Calculated properties

Crystal & System & Theory & Remark & Result \\
\hline
otherwise H-covered Si(001)-2×1 & reaction SnH3* + H* → SnH2* + H2(g) (elimination from an adsorbed fragment; the group's H leaves with the other site's H) at the two atoms of one dimer (Si-SnH3 and Si-H), 2.36 nm² cell & transition-state theory on RPBE//r²SCAN+rVV10 & not checked against measurements & decadic logarithm of the unimolecular rate constant in s⁻¹ for barrier crossing at 400 °C 0.0; decadic logarithm of the unimolecular rate constant in s⁻¹ for barrier crossing at 600 °C 3.3; decadic logarithm of the unimolecular rate constant in s⁻¹ for barrier crossing at 800 °C 5.4; decadic logarithm of the unimolecular rate constant in s⁻¹ for barrier crossing at 1000 °C 6.8 \\
clean InN(10-10) & reaction AlCl3(g) → AlCl2* + Cl* (dissociative adsorption; AlCl2 goes to the N atom and Cl to the In atom) at two bonded surface atoms (bare In and bare N), 1.61 nm² cell & transition-state theory on rev-vdW-DF2//r²SCAN+rVV10 & r2SCAN+rVV10 missed its lab check on barriers; the saddle may be that of another motion & log10(k/s⁻¹) from the adsorbed state at 400 °C 9.1; log10(k/s⁻¹) from the adsorbed state at 550 °C 9.8; log10(k/s⁻¹) from the adsorbed state at 700 °C 10.2 \\
Si$_{0.5}$Ge$_{0.5}$(100) with coadsorbed OH (on every dimer Si) and H (on every dimer Ge) in an alternating-side pattern along the row & etch step (*Ge)2(*GeH)Si(OH) + HF(g) + HF(g) → (*Ge)2SiF(OH) + *GeH2 + HF(g) (HF breaking the Si-Ge dimer bond, with a second HF as the proton's relay), Si site with initial bond lengths Si-O 1.66 Å and Si-Ge 2.39, 2.39, 2.46 Å, breaking the 2.46 Å bond, 1.22 nm² cell & transition-state theory on rev-vdW-DF2//r²SCAN+rVV10 & r2SCAN+rVV10 missed its lab check on barriers; a higher saddle may lie on the way; one random arrangement of the alloy & log10(k/s⁻¹) for barrier crossing from the adsorbed state at 25 °C -9.7; log10(k/s⁻¹) for barrier crossing from the adsorbed state at 250 °C -0.1; log10(k/s⁻¹) for barrier crossing from the adsorbed state at 600 °C 5.0 \\
hydroxylated α-cristobalite SiO$_{2}$(101) with 4.9 single silanols per nm² & reaction O-V(NEtMe)3* → O-V(NEtMe)(NMeCHMe)* + HNEtMe (hydrogen transfer between ligands; following O-H* + V(NEtMe)4 → O-V(NEtMe)3* + HNEtMe; the grafted V is bonded to one O of the surface), slab model with a 1.63 nm² lateral cell & transition-state theory on ωB97M-V//r²SCAN+rVV10 with a CCSD(T) cluster correction & not checked against measurements & common logarithm of the reaction rate constant over the barrier (s⁻¹) at T = 100 °C -9.8; common logarithm of the reaction rate constant over the barrier (s⁻¹) at T = 200 °C -5.0; common logarithm of the reaction rate constant over the barrier (s⁻¹) at T = 300 °C -2.0; common logarithm of the reaction rate constant over the barrier (s⁻¹) at T = 400 °C 0.2 \\
GaF3(01-12) at its fivefold site & ligand transfer F* + HCOOH → HCOO* + HF, which hands HCOO to a top Ga atom (originally bonded to 5 F), 2.01 nm² cell & transition-state theory on ωB97M-V//r²SCAN+rVV10 & r2SCAN+rVV10 missed its lab check on barriers; a lower path may exist & log10(k/s⁻¹) from the adsorbed state at 150 °C -2.8; log10(k/s⁻¹) from the adsorbed state at 250 °C 0.1; log10(k/s⁻¹) from the adsorbed state at 350 °C 2.1 \\
β-Si3N4(0001) with 6.0 NH2 and 6.0 NH per nm² & etch step (*N)2(*NH)Sn(NH2) + HCl(g) → (*N)2(*NH)SnCl + NH3(g) (HCl replacing NH2; Sn in place of the reacting Si atom), 1.50 nm² cell & transition-state theory on HSE06-D3(BJ)//r²SCAN+rVV10 with a CCSD(T) cluster correction & r2SCAN+rVV10 missed its lab check on barriers; a higher saddle may lie on the way; the saddle covers only a later part of the step & lg(k/s⁻¹) for surmounting the energy barrier from the path's initial geometry at 25 °C 8.4; lg(k/s⁻¹) for surmounting the energy barrier from the path's initial geometry at 250 °C 10.4; lg(k/s⁻¹) for surmounting the energy barrier from the path's initial geometry at 600 °C 11.6 \\
H-covered Ge(111) with one adatom bound to each topmost Ge & etch step (*Ge)SiH3 + HF(g) + H2O(g) → *GeH + H2O(g) + SiH3F(g) (HF breaking the last Si-Ge back bond, with H2O as the proton's relay), simulation box with 1.25 nm² in-plane area & transition-state theory on HSE06-D3(BJ)//r²SCAN+rVV10 with a ωB97M-V cluster correction & r2SCAN+rVV10 missed its lab check on barriers & log10(k/s⁻¹) for barrier crossing from the adsorbed state at 25 °C -8.2; log10(k/s⁻¹) for barrier crossing from the adsorbed state at 250 °C -0.5; log10(k/s⁻¹) for barrier crossing from the adsorbed state at 600 °C 3.5 \\
hydroxylated bixbyite In$_{2}$O$_{3}$(111) (3.4 bridging OH nm⁻²) & reaction O-GaEt2* + H2O → O-GaEt(OH)* + C2H6 (co-reactant's ligand exchange; following O-H* + GaEt3 → O-GaEt2* + C2H6; the grafted Ga is bonded to one O and one OH of the surface), slab model with a 1.78 nm² lateral cell & transition-state theory on ωB97M-V//r²SCAN+rVV10 & r2SCAN+rVV10 missed its lab check on barriers; a higher saddle may lie on the way; the barrier may be largely the molecule's release from another site & log10(k/s⁻¹) from the adsorbed state at 400 °C 2.9 \\
InGaZnO$_{4}$ (amorphous, OH coverage 6.9 nm⁻²) & reaction O-H* + Sn(tBu)(NMe2)3 → O-Sn(tBu)(NMe2)2* + HNMe2 (first ligand exchange), simulation box cross-sectional area: 1.16 nm2 & transition-state theory on HSE06-D3(BJ)//r²SCAN+rVV10 & r2SCAN+rVV10 missed its lab check on barriers; a barrierless path may exist; one patch of a glass that a learned potential made & log10(k/s⁻¹) from the adsorbed state at 100 °C 9.1; log10(k/s⁻¹) from the adsorbed state at 200 °C 9.9; log10(k/s⁻¹) from the adsorbed state at 300 °C 10.5; log10(k/s⁻¹) from the adsorbed state at 400 °C 10.8 \\
clean Ge(001)-2×1 & reaction AsH2C(CH3)3(g) → AsHC(CH3)3* + H* (dissociative adsorption; AsHC(CH3)3 goes to the Ge atom and H to the Sn atom) at neighbouring atoms of two dimers in one row (bare Ge and bare Sn), 2.56 nm² cell & transition-state theory on HSE06-D3(BJ)//r²SCAN+rVV10 & r2SCAN+rVV10 missed its lab check on barriers & log10(k/s⁻¹) from the adsorbed state at 300 °C 5.4; log10(k/s⁻¹) from the adsorbed state at 400 °C 6.5; log10(k/s⁻¹) from the adsorbed state at 500 °C 7.3 \\
clean bixbyite Sc$_{2}$O$_{3}$(111) & ligand transfer O* + SF4 → O-SF3* + F*, which hands F to a top Sc atom (originally bonded to 5 O), periodic surface cell, 1.67 nm² in area & transition-state theory on rev-vdW-DF2//r²SCAN+rVV10 & not checked against measurements; a barrierless path may exist; the ligand ends on another atom & log10(k/s⁻¹) from the adsorbed state at 150 °C 12.0 \\
hydroxylated m-HfO$_{2}$($\bar{1}$11) with 2.3 terminal and 2.3 bridging OH per nm² & reaction O-H* + O-AlMe2* → (O)2AlMe* + CH4 (later ligand exchange; following O-H* + AlMe3 → O-AlMe2* + CH4; the grafted Al is bonded to one O and one OH of the surface), simulation box cross-sectional area: 1.31 nm2 & transition-state theory on HSE06-D3(BJ)//r²SCAN+rVV10 & r2SCAN+rVV10 missed its lab check on barriers & decadic logarithm of the unimolecular rate constant in s⁻¹ for barrier crossing at 100 °C -3.6; decadic logarithm of the unimolecular rate constant in s⁻¹ for barrier crossing at 200 °C 0.0; decadic logarithm of the unimolecular rate constant in s⁻¹ for barrier crossing at 300 °C 2.4; decadic logarithm of the unimolecular rate constant in s⁻¹ for barrier crossing at 400 °C 4.0 \\
hydroxylated β-Ga2O3(010), with 5.8 terminal OH and 5.8 bridging OH per nm² & reaction O-H* + O-ZnEt* → (O)2Zn* + C2H6 (later ligand exchange; following O-H* + ZnEt2 → O-ZnEt* + C2H6; the grafted Zn is bonded to one O and two OH of the surface), 1.37 nm² cell & transition-state theory on rev-vdW-DF2//r²SCAN+rVV10 & r2SCAN+rVV10 missed its lab check on barriers; a higher saddle may lie on the way & common logarithm of the reaction rate constant over the barrier (s⁻¹) at T = 100 °C -3.6; common logarithm of the reaction rate constant over the barrier (s⁻¹) at T = 200 °C -0.2; common logarithm of the reaction rate constant over the barrier (s⁻¹) at T = 300 °C 2.0; common logarithm of the reaction rate constant over the barrier (s⁻¹) at T = 400 °C 3.5 \\
bare Cu(111) & reaction N2H4 → NHNH2* + H* (dissociative adsorption), 0.88 nm² cell & transition-state theory on rev-vdW-DF2//r²SCAN+rVV10 & r2SCAN+rVV10 missed its lab check on barriers & log10(k/s⁻¹) from the adsorbed state at 300 °C 3.9; log10(k/s⁻¹) from the adsorbed state at 400 °C 5.3 \\
otherwise clean GaP(110) & reaction AsH2* + H* → AsH* + H2(g) (elimination from an adsorbed fragment; the group's H leaves with the other site's H) at two bonded surface atoms (Ga-AsH2 and P-H), 1.25 nm² cell & transition-state theory on r²SCAN+rVV10 & not checked against measurements; a lower path may exist & decadic logarithm of the unimolecular rate constant in s⁻¹ for barrier crossing at 400 °C -0.9; decadic logarithm of the unimolecular rate constant in s⁻¹ for barrier crossing at 550 °C 1.6; decadic logarithm of the unimolecular rate constant in s⁻¹ for barrier crossing at 700 °C 3.2 \\
(10$\bar{1}$0)-oriented GaN functionalized with a single NH$_{2}$ at every surface Ga site and a single H at every surface N site & reaction N-H* + Ti(NMe2)4 → N-Ti(NMe2)3* + HNMe2 (first ligand exchange), simulation box cross-sectional area: 0.99 nm2 & transition-state theory on HSE06-D3(BJ)//r²SCAN+rVV10 & r2SCAN+rVV10 missed its lab check on barriers & log10(k/s⁻¹) from the adsorbed state at 100 °C 3.5; log10(k/s⁻¹) from the adsorbed state at 200 °C 5.4; log10(k/s⁻¹) from the adsorbed state at 300 °C 6.7; log10(k/s⁻¹) from the adsorbed state at 400 °C 7.7 \\